According to DFT-PBEsol, PdIrSi2 (space group P4mm) has a formation energy of -0.59 eV per atom.